1. gaseous InMe(NiPr2), name: (diisopropylamido)(methyl)indium: ωB97M-V//ωB97X-D3(BJ) In 5p share of the orbital emptied by vertical ionization 35 %, In 5s share of the orbital emptied by vertical ionization 29 %, C 2p share of the orbital emptied by vertical ionization 16 %, N 2p share of the orbital emptied by vertical ionization 7 %, share of the orbital emptied by vertical ionization that lies outside the free atoms' occupied shells 6 %, root-mean-square radius of the orbital emptied by vertical ionization 2.0 Å